Simulation summary

DFT (PBEsol) gives orthorhombic LaTaO<sub>4</sub> (remark: doubtful: it includes the strain energy of another functional's geometry) a formation energy of -3.4 eV per atom.